Calculated properties

Si(OEt)4 adsorbed on GaN(0001), with OH on three in four of the top Ga atoms and H2O on the rest, molecularly adsorbed at 0.95 per nm² by r2SCAN+rVV10 (remark: the slab has an unscreened polarization field; the surface is metastable, as it has a lower form) => shortest H-bond distance r(H···O), surface-donated 1.67 Å, largest change in silicon-oxygen bond length on adsorption 0.022 Å, largest change in carbon-oxygen bond length on adsorption 0.022 Å
2,2,6,6-tetramethyl-3,5-heptanedione (enol) adsorbed on hydroxylated anatase TiO2(001), with 4.7 terminal OH per nm², coverage 0.39 per nm², intact by r2SCAN+rVV10 (remark: the real surface's reconstruction is left out) => shortest H-bond distance r(H···O), surface-donated 1.63 Å, largest change in oxygen-hydrogen bond length on adsorption -0.019 Å, largest change in carbon-oxygen bond length on adsorption 0.011 Å, largest change in carbon-carbon bond length on adsorption -0.010 Å